Computed values

formula & space group & case & theory & remark & result \\
\hline
IGZO & No. 160 & +2% (0001) biaxial strain & optPBE-vdW & - & E(ε) − E(0) 6.906 meV per atom; ⟨σ$_∥$⟩ (tension positive) 4.512 GPa \\
Li2SnGeSe3S & Cm & -1.6% biaxial strain in the (100) plane & DFT-PBEsol & - & E(ε) − E(0) 2.712 meV per atom; ⟨σ$_∥$⟩ (tension positive) -1.143 GPa \\
Ga$_7$P$_3$As$_3$Sb & No. 160 & -1.2% uniaxial deformation along [0001] & DFT-PBEsol & - & E(ε) − E(0) 1.337 meV per atom; axial stress under uniaxial loading (tensile positive) -1.593 GPa \\
Ag$_2$GeS$_2$Te & No. 36 & sheared by +1.5% between the [010] and [001] axes & PBEsol+D3(BJ) & - & E(ε) − E(0) 0.225 meV per atom; shear stress 0.200 GPa \\
Sc$_2$ZnSnO$_6$ & No. 146 & -2% uniaxial deformation along [0001] & rigid-ion Morse (force field) & - & E(ε) − E(0) 3.063 meV per atom; axial stress under uniaxial loading (tensile positive) -4.246 GPa \\
lanthanum diselenide & No. 71 & +2.25% (010) biaxial strain & DFT-r2SCAN & - & E(ε) − E(0) 7.660 meV per atom; ⟨σ$_∥$⟩ (tension positive) 1.770 GPa \\
Ta3Sn & Pm-3n & -1.5% uniaxial strain along [111] & r²SCAN-L & doubtful: the k-mesh, or the interpolation on it, may be too coarse & E(ε) − E(0) -0.340 meV per atom; axial stress under uniaxial loading (tensile positive) 0.063 GPa \\
I & P2/c & +2% biaxial strain in the (001) plane & rVV10 & - & E(ε) − E(0) 1.079 meV per atom; ⟨σ$_∥$⟩ (tension positive) 0.200 GPa \\
cubic gallium nitride & - & -3% (110) biaxial strain & DFT-PBEsol & - & E(ε) − E(0) 26.70 meV per atom; ⟨σ$_∥$⟩ (tension positive) -12.67 GPa \\
Mg$_2$HfTiN$_4$ & No. 10 & +1% uniaxial deformation along [001] & DFT-r2SCAN & - & E(ε) − E(0) 1.385 meV per atom; axial stress under uniaxial loading (tensile positive) 4.405 GPa \\
In4GaAsSb4 & Imm2 & -2.4% biaxial strain in the (001) plane & PET-OMat-S (machine-learned potential) & - & E(ε) − E(0) 7.076 meV per atom; ⟨σ$_∥$⟩ (tension positive) -1.422 GPa \\
ordered Ga$_{0.2}$Al$_{0.8}$N & No. 44 & uniaxial strain ∥ [100]: +1%, transverse dimensions constant & DFT-r2SCAN & - & E(ε) − E(0) 1.274 meV per atom; axial stress under uniaxial loading (tensile positive) 4.152 GPa \\
YScInN$_3$ & No. 107 & +1.6% (001) biaxial strain, out-of-plane dimension fixed & PET-OMat-S (machine-learned potential) & - & E(ε) − E(0) 7.481 meV per atom; ⟨σ$_∥$⟩ (tension positive) 5.418 GPa \\
Cd$_2$ZnSeTe$_2$ & No. 119 & sheared by +1.2% between the [001] and [100] axes & r²SCAN+D3(BJ)-ATM & - & E(ε) − E(0) 0.327 meV per atom; shear stress 0.287 GPa \\
Mg$_2$ZnO$_3$ & No. 139 & +0.8% uniaxial deformation along [001] & rigid-ion Morse (force field) & - & E(ε) − E(0) 0.440 meV per atom; axial stress under uniaxial loading (tensile positive) 1.847 GPa \\
beta-gallium oxide & - & uniaxial strain ∥ [010]: +2%, transverse dimensions constant & DFT-PBEsol & - & E(ε) − E(0) 4.214 meV per atom; axial stress under uniaxial loading (tensile positive) 6.277 GPa \\
B$_2$NP & No. 160 & +1.5% (10$\bar{1}$0) biaxial strain & DFT-PBEsol & - & E(ε) − E(0) 6.617 meV per atom; ⟨σ$_∥$⟩ (tension positive) 8.067 GPa \\
orthorhombic Sb2Se3 & Pnma & -3% biaxial strain in the (100) plane, other dimensions held & r²SCAN+D3(BJ) & - & E(ε) − E(0) 15.13 meV per atom; ⟨σ$_∥$⟩ (tension positive) -3.172 GPa \\
SiC & I212121 & -0.5% biaxial strain in the (001) plane & non-SCC DFTB (tight binding) & - & E(ε) − E(0) 0.686 meV per atom; ⟨σ$_∥$⟩ (tension positive) -1.768 GPa \\
Ge$_5$Si & No. 119 & -0.8% (001) biaxial strain & SOGGA & - & E(ε) − E(0) 1.407 meV per atom; ⟨σ$_∥$⟩ (tension positive) -1.145 GPa \\
zinc-blende Si$_{0.5}$Ge$_{0.5}$ & - & +2.4% (110) biaxial strain, out-of-plane dimension fixed & GFN1-xTB (tight binding) & - & E(ε) − E(0) 13.76 meV per atom; ⟨σ$_∥$⟩ (tension positive) 3.696 GPa \\
Al$_3$B$_2$As$_5$ & No. 44 & +3% (100) biaxial strain & DFT-r2SCAN & - & E(ε) − E(0) 23.21 meV per atom; ⟨σ$_∥$⟩ (tension positive) 6.254 GPa \\
In$_6$PSb$_5$ & No. 21 & sheared by +4.5% between the [100] and [010] axes & DFT-r2SCAN & - & E(ε) − E(0) 6.506 meV per atom; shear stress 1.383 GPa \\
La$_3$CoSn & No. 221 & +0.8% (111) biaxial strain & SevenNet-l3i5 (machine-learned potential) & - & E(ε) − E(0) 0.666 meV per atom; ⟨σ$_∥$⟩ (tension positive) 0.429 GPa \\